DFT results

| formula | symmetry | case | theory | remark | result |
|---|---|---|---|---|---|
| orthorhombic AlB4N5 | Imm2 | at 3 GPa | GFN1-xTB (tight binding) | - | volume per atom 6.8 Å^3/atom |
| BaAg2SnS2Se2 | C2 | +2% biaxial strain in the (001) plane, other dimensions held | DFT-PBEsol | without LO-TO splitting | maximum zone-center phonon frequency (no LO-TO splitting) 326 cm⁻¹ |
| NaAgGa2Te4 | I-4 | - | SCAN | - | volume per atom 32.0 Å^3/atom |
| orthorhombic Ba2CuGe6Ni | Amm2 | at 8 GPa | DFT (r2SCAN) | - | distance from germanium to the furthest atom in its first coordination sphere 2.665 Å; relative volume variation -8.783 % |